DFT results

DFT-PBEsol run on ordered W0.5Mo0.5Ge0.5Si1.5 (Cm), (001) biaxial strain, ε = +1% finished: lattice constant a = 8.621 Å, unit-cell edge length b = 3.258 Å, lattice parameter c = 6.436 Å, density = 8.678 g/cm^3, average nearest-neighbor distance = 2.609 Å, distance from molybdenum to the closest atom in its first coordination shell = 2.612 Å
rev-vdW-DF2 run on HfSSe (P3m1), (0001) biaxial strain, ε = -2.4% finished: energy difference ΔE with respect to the unstrained lattice = 13.80 meV atom⁻¹, direction-averaged in-plane stress σip (positive for tension) = -4.072 GPa